Computed values

Task: estimate the rev-vdW-DF2 result for CdLiI3 (C2/m).
Answer: cell volume per atom 36.7 Å³/atom

Task: estimate the MGGAC result for a (100) slab of PtPdCaGe2 (I-4m2) (film thickness 8.6 Å).
Answer: electronic density of states near the Fermi level (within about 0.2 eV) 0.481 states/eV per atom

Q: What does r2SCAN+rVV10 give for a Cl_i^0 center in sodium manganese trichloride (R-3) (30-atom supercell)?
A: The computed largest gap near EF is 1.985 eV and the computed electronic gap between occupied and empty levels is 0.000 eV.

Q: What does PBEsol give for RuZr3Hf3S (P1)?
A: The formation energy is -0.46 eV atom⁻¹.